Simulation summary

compound	space group	system	theory	result
Sr12Mg2ZrAs8Te4	P2	-	HSEsol	cell volume per atom 31 Å³/atom
KMo2O4F5	C2	-	HSE06+D3	magnetization M 0.0 μB per atom
TlGd4Al3Ta2O16	P21/c	-	r²SCAN+rVV10	ΔEf -3.4 eV/atom
TaVCo	Amm2	-	DFT-r2SCAN	G-modulus 84 GPa; modulus of elasticity 222 GPa
Ti5Mo2Zn2C6	R3m	-	DFT-r2SCAN	bulk modulus B0 206 GPa
K2MoTe2	Cmce	(001) face	DFT-r2SCAN	surface energy 0.1 J/m²
LiSr2BiTe	P63/mmc	-	r²SCAN+rVV10	volumetric mass density 5.33 g/cm^3; decomposition energy (negative if stable) 14 meV atom⁻¹; cohesion energy 3.52 eV/atom
CuAl3TeS4	P1	-	DFT-r2SCAN	cell volume per atom 22 Å³/atom